crystal & symmetry & case & method & result \\
\hline
α-mercury sulfide & - & substitutional Sb impurity at the Hg site, 1/12 substitution & r2SCAN+D3(BJ) & cell length a 4.041 angstrom; unit-cell parameter c 9.742 angstrom; mean dopant-site bond length (CN = 2) 2.572 angstrom; ΔV/V (per-atom volumes) -3.258 % \\
TiTa$_{2}$Mo$_{3}$ & P4/mmm, tetragonal & (110) surface, film 9.0 angstroms in thickness & LDA & mean density of states in a window of roughly ±0.2 eV centred on E$_{F}$ 1.027 states/eV per atom \\
ZrMo$_{3}$S$_{7}$Cl & P1, triclinic & small pair separation & r2SCAN+D3(BJ) & mean density of states in a window of roughly ±0.4 eV centred on E$_{F}$ 0.161 states/eV per atom; pair binding energy (negative = bound) 0.398 eV \\
WPtCu & P4/nmm & (100) surface, 4.1 Å film & PET-OMat-S (machine-learned potential) & E$_{surf}$ 2.3 J m⁻² \\
FeNiZn$_{2}$ & P4/mmm, tetragonal & (110) surface, film 5.5 angstroms in thickness & HSE12s & computed VBM–CBM gap 0.0 eV \\
Cr$_{2}$Cu$_{2}$SbS$_{6}$ & C2/m, monoclinic & - & LDA & computed VBM–CBM gap 0.3 eV \\
AgCu$_{2}$Al$_{2}$ & P4/mbm, tetragonal & (101) surface, film 10.3 angstroms in thickness & EAM (force field) & E$_{surf}$ 1.3 J m⁻² \\
MnCoPd$_{2}$Ni$_{6}$ & C2, monoclinic & - & GGA-PBEsol & computed VBM–CBM gap 0.0 eV \\